Computed values

* Ag4Au2InSn [P3m1, #156], SL with (m, n) = (1, 1): r²SCAN theoretical bandgap 0.00 eV